DFT results

Task: estimate the transition-state theory on HSE06-D3(BJ)//r²SCAN+rVV10 result for the reaction Mo(C6H6)* + H2 → MoH(C6H6)* + H* (with that H on an atom that held the fragment) on amorphous WO3 with 4.1 OH per nm² (a model of tungsten's native oxide), carrying the product of Mo(C6H6)2 → Mo(C6H6)* + C6H6 (at a gas pressure of 10 Pa, in a 1.46 nm² simulation cell) (remark: not checked against measurements; a higher saddle may lie on the way; a lower path may exist; a spin crossing wasn't calculated; its electronic state is in doubt; one patch of a glass that a learned potential made; the precursor's own reaction is doubtful; with estimated vibrations).
Answer: log10 of the first-order rate constant for reaction of the adsorbed species, in s⁻¹, at 250 °C 3.3

Q: What does r²SCAN+rVV10 give for a full inhibitor layer of 1-octanethiol (bound by OctSH + OH* → C8H17S* + H2O) on amorphous HfO$_2$ with 6.7 OH/nm² (lateral cell area 1.19 nm², 4.2 molecules per square nanometre) (remark: one patch of a glass that a learned potential made; the full layer is unfavourable at 200 °C and 100 Pa)?
A: The slab HOMO energy vs. vacuum is -5.08 eV and the slab CBM position on the absolute (vacuum) energy scale is -2.18 eV.

Q: What does transition-state theory on rev-vdW-DF2//r²SCAN+rVV10 give for the reaction [C6H6N]* + MoCl5 → Cl* + [C6H6N]MoCl4* at a full inhibitor layer of aniline (bound by aniline → C6H6N* + ½ H2; 4.0 per nm²) on Ru(0001) surface covered by a quarter monolayer of oxygen on hcp sites in a (2×2) pattern (at a gas pressure of 10 Pa, in a 1.76 nm² simulation cell) (remark: not checked against measurements; an unconfirmed saddle; each molecule is taken to wait as the bound ion; the adsorbed precursor is ionized, so this holds only at about one per cell; the product can fall back, so it assumes a further step that takes 1 s; with estimated vibrations)?
A: The log10 of the site-normalised net rate (s⁻¹) at 250 °C, parallel reactions not considered is -12.9, the log10 of the site-normalised net rate (s⁻¹) at 400 °C, parallel reactions not considered is -10.3 and the log10 of the site-normalised net rate (s⁻¹) at 550 °C, parallel reactions not considered is -8.9.

Task: estimate the rev-vdW-DF2//r²SCAN+rVV10 result for the reaction [C12H28NSi]* + Ru(EtCp)2 → EtCp* + [C12H28NSi]Ru(EtCp)* (Ru(EtCp)2 = bis(ethylcyclopentadienyl)ruthenium) at a full inhibitor layer of (dimethylamino)dimethyl(octyl)silane (bound by SiMe2(nOct)(NMe2) → SiC12H28N* + ½ H2; 1.1 per nm²) on bare TiN(100) slab (1.78 nm² periodic slab model) (remark: not checked against measurements; from a constrained structure, not a true saddle).
Answer: ΔE‡ relative to the separated reactants 4.79 eV

Q: What does transition-state theory on rev-vdW-DF2//r²SCAN+rVV10 give for the reaction [C6H13F3NSi]* + Hf(NMe2)4 → NMe2* + [C6H13F3NSi]Hf(NMe2)3* (Hf(NMe2)4 = tetrakis(dimethylamido)hafnium) at a full inhibitor layer of (dimethylamino)dimethyl(3,3,3-trifluoropropyl)silane (bound by SiMe2(C2H4CF3)(NMe2) → SiC6H13NF3* + CH3*; 1.3 per nm²) on bare tungsten(110) (at a gas pressure of 10 Pa, in a 1.48 nm² simulation cell) (remark: not checked against measurements; an unconfirmed saddle; the reference layer relaxed to a lower form; with estimated vibrations)?
A: The log10 of the first-order rate constant for reaction of the adsorbed species, in s⁻¹, at 250 °C is -15.2.

Q: What does transition-state theory on r²SCAN+rVV10 give for H2 adsorbed on wurtzite CoO(0001) with 5.7 bridging OH per nm² (a model of cobalt's native oxide), carrying the product of Mo(CO)6 → Mo(CO)5* + CO (1.40 nm² periodic slab model) (remark: not checked against measurements)?
A: The activation energy for molecular desorption from the Arrhenius equation at 250 °C is 0.04 eV, the log10 of the prefactor of molecular desorption in s⁻¹ at 250 °C is 13.1, the log10 of the molecular desorption rate constant in s⁻¹ at 150 °C is 12.7, the log10 of the molecular desorption rate constant in s⁻¹ at 250 °C is 12.8, the log10 of the molecular desorption rate constant in s⁻¹ at 350 °C is 12.8 and the log10 of the molecular desorption rate constant in s⁻¹ at 450 °C is 12.8.

Q: What does optB88-vdW//r²SCAN+rVV10 give for the reaction C10H23Si* + H2 → C10H24Si + H* at a full inhibitor layer of (dimethylamino)dimethyl(octyl)silane (bound by SiMe2(nOct)(NMe2) + H* → SiC10H23* + C2H7N; 2.8 per nm²) on amorphous SiO$_2$ with 4.1 OH/nm² (1.45 nm² periodic slab model) (remark: r2SCAN+rVV10 missed its lab check on layers' densities and losses; one patch of a glass that a learned potential made; the reference surface relaxed to a lower form; the slab has a lower form)?
A: The final-state energy with products adsorbed, relative to reactants at infinite separation is 0.93 eV, the energy of the separated products relative to the separated reactants is 2.49 eV and the energy required to desorb the gaseous product is 1.55 eV.

Task: estimate the transition-state theory on r²SCAN+rVV10 result for the reaction C2F3O* → CF3* + CO* at a full inhibitor layer of CF3COOH (bound by CF3COOH → C2OF3* + O* + ½ H2; 3.9 per nm²) on bare molybdenum(110) (1.54 nm² periodic slab model) (remark: this method missed its lab check on layers' densities and losses; faster ways of decomposing weren't searched; the product can fall back, so it assumes a further step that takes 1 s; the products may lie far above their lowest places; with estimated vibrations).
Answer: log10 of the site-normalised net rate (s⁻¹) at 150 °C, parallel reactions not considered -15.9